Computed values

Formula	Symmetry	Case	Method	Remark	Result	observed
Ni1 Pd1 Sn8	C222, #21	-	PET-OMat-S (machine-learned potential)	-	heat of formation -0.18 eV per atom	-
Fe1 Mn2 Ni7 Pt2	Cmmm, #65	-	OFR2	-	density of electronic states g(E) within roughly 0.4 eV on either side of the Fermi level 0.731 states/eV per atom; spin polarization near E_F -17.24 %; maximum local spin moment 3.568 μ_B	-
ordered GaP0.75As0.25	Cc, #9	neutral hydrogen interstitial, 32-site supercell, all Δμ = 0 relative to the elemental phases	LDA	doubtful: it includes the strain energy of another functional's geometry	formation energy E_f 1.43 eV	-
Ba2 Lu1 O6 W1	Fm-3m, #225	(110) slab, 11.7 Å slab	N12	-	WF 3.24 eV	-
Ga1 Pt6 Y1	P4/mmm, #123	lithium substituting for gallium, 1-in-4 replacement	PET-OMAD-S (machine-learned potential)	-	substitution energy 0.38 eV	-
Ni2 Rh7	P-31m, #162	platinum substituting for nickel, 1-in-6 replacement	TM	-	density of electronic states g(E) within roughly 0.4 eV on either side of the Fermi level 1.506 states/eV per atom; spin polarization near E_F -1.32 %; maximum local spin moment 0.732 μ_B	-
rhombohedral Bi2Se3	-	germanium substituting for bismuth, 1-in-14 replacement	HSE06+D3(BJ)	-	theoretical maximum gap around the Fermi energy 0.642 eV; theoretical electronic gap between occupied and empty levels 0.000 eV	undoped Bi2Se3 (tetradymite, R-3m): band gap = 0.27 eV (298 K)
Cu2 Ni3 Ti1	Imm2, #44	-	optB88-vdW	-	density of electronic states g(E) within roughly 0.4 eV on either side of the Fermi level 0.772 states/eV per atom; enthalpy of mixing ΔH_mix from the F-43m end members TiCu5 and TiNi5 6.665 meV per atom	-
Cd2 Se3 Zn1	-	film, in (110) orientation,, thickness ≈ 8 Å, indexed as {21-30} in the underlying hexagonal cell	PBEsol	-	E_vac − E_VBM 5.81 eV	-
Al5 Cu1 Pt1 Sr1	Imm2, #44	(010) slab, 7.3 Å slab	r2SCAN	-	average distance from each atom to its closest neighbor 2.541 Å; z_max − z_min of the slab's atomic positions 6.085 Å; minimum interatomic distance 2.334 Å	-
Cr2 Cu1 Pt9	P4/mmm, #123	titanium substituting for chromium, 1-in-8 replacement	r2SCAN	doubtful: it includes the strain energy of another functional's geometry	substitution energy -2.65 eV	-
ordered Ti3Te0.5Se0.5	Pm-3, #200	-	MS2	-	theoretical VBM–CBM gap 0.00 eV	-
Al2 Co3 Si1	P4/mmm, #123	-	PBEsol	without LO-TO splitting	highest optical phonon frequency at Γ 398 cm-1	-
AgCuGa4	P4/mmm	(101) surface, 10.2 Å film	r2SCAN	-	average distance from each atom to its closest neighbor 2.492 Å; z_max − z_min of the slab's atomic positions 8.409 Å; minimum interatomic distance 2.432 Å	-
F6 Hg1 Mn1	R-3, #148	neutral native fluorine interstitial, supercell size: 32 atoms	HSE06	doubtful	theoretical maximum gap around the Fermi energy 3.360 eV; theoretical electronic gap between occupied and empty levels 3.360 eV; total magnetic moment per cell 11 μ_B; maximum local spin moment 2.886 μ_B	-
C1 Pb1 Zr2	P63/mmc, #194	(11-20) slab, 5.1 Å slab	PBEsol	doubtful	density of electronic states g(E) within roughly 0.2 eV on either side of the Fermi level 0.674 states/eV per atom	-
LiNbIrAl	F-43m	-	PBEsol	-	lowest optical phonon frequency at Γ (imaginary shown as negative) 197.4 cm-1	-
Mn1 Pd4	I4/m, #87	(001) slab, 7.8 Å slab	PBEsol	not the ground state	average distance from each atom to its closest neighbor 2.685 Å; z_max − z_min of the slab's atomic positions 5.803 Å; minimum interatomic distance 2.670 Å	-
C6 Ta3 Ti2 W1	P-1, #2	neutral carbon monovacancy (next to 3 Ta and 3 Ti), 24-site supercell, all Δμ = 0 relative to the elemental phases	N12	doubtful: it includes the strain energy of another functional's geometry	formation energy E_f 0.55 eV	-
IrIn3	Pnma	(100) surface, 7.5 Å film	r2SCAN	-	average distance from each atom to its closest neighbor 2.647 Å; z_max − z_min of the slab's atomic positions 6.920 Å; minimum interatomic distance 2.608 Å	-
C3 V4	Cmmm, #65	neutral carbon monovacancy (site 1 of 2), vanadium-rich, 28 atoms/cell	r2SCAN	-	formation energy E_f 0.85 eV	-
La6 S2 Se1 Te3	C2/m, #12	-	PBEsol	-	heat of formation -1.88 eV per atom	-
Ga3Al4P7	R3	-	HSE06	-	theoretical maximum gap around the Fermi energy 2.285 eV; theoretical electronic gap between occupied and empty levels 2.285 eV	-
B4 Ta3	Immm, #71	tin substituting for tantalum (7-fold site), 1-in-15 replacement	vdW-DF3-opt1	doubtful: it includes the strain energy of another functional's geometry	substitution energy 5.20 eV	-